First-principles data

According to r2SCAN, D022-TiGa3 [I4/mmm] has an absorptive part of the interband relative permittivity at 3 eV of 24 and an absorptive part of the interband relative permittivity at 5 eV of 14.
At the r2SCAN level, SrCu₂P₄ [No. 70] shows an absorptive part of the interband relative permittivity at 3 eV of 13 and an absorptive part of the interband relative permittivity at 5 eV of 8.8.
According to r2SCAN, LaAg3Au [I4mm] has an absorptive part of the interband relative permittivity at 3 eV of 6.0 and an absorptive part of the interband relative permittivity at 5 eV of 7.4.
According to r2SCAN, Hf₄AlC₃ [No. 194] has an absorptive part of the interband relative permittivity at 0.5 eV of 38, an absorptive part of the interband relative permittivity at 0.75 eV of 27, an absorptive part of the interband relative permittivity at 1 eV of 18, an absorptive part of the interband relative permittivity at 1.25 eV of 20, an absorptive part of the interband relative permittivity at 1.5 eV of 19 and an absorptive part of the interband relative permittivity at 2 eV of 21.
At the r2SCAN level, Mg3Pd2Sn [P4/mmm] shows an absorptive part of the interband relative permittivity at 0.5 eV of 44, an absorptive part of the interband relative permittivity at 0.75 eV of 43, an absorptive part of the interband relative permittivity at 1 eV of 48, an absorptive part of the interband relative permittivity at 1.25 eV of 37, an absorptive part of the interband relative permittivity at 1.5 eV of 26 and an absorptive part of the interband relative permittivity at 2 eV of 14.
According to r2SCAN, Mg₃RuIr₂Sn₃ [No. 189] has an absorptive part of the interband relative permittivity at 3 eV of 8.1 and an absorptive part of the interband relative permittivity at 5 eV of 9.4.
At the r2SCAN level, LaNiAl₅ [No. 123] shows an absorptive part of the interband relative permittivity at 3 eV of 18 and an absorptive part of the interband relative permittivity at 5 eV of 6.8.
According to r2SCAN, Au₇Ge [No. 225] has an absorptive part of the interband relative permittivity at 3 eV of 9.6 and an absorptive part of the interband relative permittivity at 5 eV of 5.1.
At the r2SCAN level, ScMg2Pd2Zn2 [C2/m] shows an absorptive part of the interband relative permittivity at 3 eV of 11 and an absorptive part of the interband relative permittivity at 5 eV of 7.4.
At the r2SCAN level, Hf₂ZrZn [No. 123] shows an absorptive part of the interband relative permittivity at 3 eV of 14 and an absorptive part of the interband relative permittivity at 5 eV of 8.9.
At the r2SCAN level, ScZn₂Al [No. 63] shows an absorptive part of the interband relative permittivity at 0.5 eV of 36, an absorptive part of the interband relative permittivity at 0.75 eV of 39, an absorptive part of the interband relative permittivity at 1 eV of 44, an absorptive part of the interband relative permittivity at 1.25 eV of 35, an absorptive part of the interband relative permittivity at 1.5 eV of 32 and an absorptive part of the interband relative permittivity at 2 eV of 19.
At the r2SCAN level, Pd₇SnAs₂Te₂ [No. 139] shows an absorptive part of the interband relative permittivity at 3 eV of 8.4 and an absorptive part of the interband relative permittivity at 5 eV of 5.2.